{"formula": "RbTl2NpF8", "sg": "I-4m2", "xc": "r²SCAN shifted to the HSE06 gap", "computed optical absorption onset relative to Eg [eV]": 0.05, "direct absorption onset at α = 10 μm⁻¹ [eV]": 3.30, "direct contribution to the absorption coefficient at 589 nm [per μm]": 0.00, "η_max of an ideal 0.5 μm thick solar cell (direct transitions only) [%]": 14.4}
{"formula": "monoclinic Ag2AuF6", "sg": "No. 15", "xc": "r2SCAN", "magnitude of the Ag spin magnetic moment with spin-orbit coupling [μ_B]": 0.30}
{"formula": "monoclinic C12H10N4O2", "sg": "No. 14", "xc": "r²SCAN+rVV10", "C 2p orbital occupancy per atom": 2.6, "occupied C 2p band center relative to the valence band maximum [eV]": -4.97, "H 1s orbital occupancy per atom": 0.7, "occupied H 1s band center relative to the valence band maximum [eV]": -6.03, "O 2p orbital occupancy per atom": 4.6, "occupied O 2p band center relative to the valence band maximum [eV]": -3.12}
{"formula": "PdPtF6", "sg": "P21/c", "xc": "r2SCAN", "NN Pt–F separation [angstrom]": 1.95, "NN Pd–F separation [angstrom]": 2.16}
{"formula": "Ta2W3Mo", "sg": "Cmmm", "xc": "r2SCAN", "unscreened free-carrier plasma energy ħω_p [eV]": 6.90, "lowest of the three principal unscreened plasma energies [eV]": 6.66, "localized surface plasmon resonance quality factor −ε1/ε2 at 633 nm": 0.22, "αs (opaque sample) [%]": 36, "visible light transmittance of a 10 nm film [%]": 21, "hyperbolic window width [eV]": 0.00}
{"formula": "BaMn2Se3", "sg": "Cmcm", "xc": "r²SCAN+rVV10", "NN Mn–Se separation [angstrom]": 2.46, "NN Ba–Se separation [angstrom]": 3.29}
{"formula": "orthorhombic Ba2Au3Bi5", "sg": "No. 72", "xc": "r²SCAN+rVV10", "Fermi-level DOS projected onto Ba 5d orbitals (per eV per Ba atom)": 0.36, "Fermi-level DOS projected onto Au 5d orbitals (per eV per Au atom)": 0.12, "Fermi-level DOS projected onto Bi 6s orbitals (per eV per Bi atom)": 0.037, "Fermi-level DOS projected onto Bi 6p orbitals (per eV per Bi atom)": 0.60}
{"formula": "monoclinic RbPu2F8", "sg": "No. 12", "xc": "r²SCAN+U", "NN Pu–F separation [angstrom]": 2.30, "NN Rb–F separation [angstrom]": 2.86}